AlF3 bulk (R-3c), etch reaction AlF3(s) + 2 H(Me2amd)(g) → AlF(Me2amd)2(g) + 2 HF(g) (Me2amd = N,N'-dimethylacetamidinate) / r²SCAN+rVV10 / net reaction energy per atom removed 3.63 eV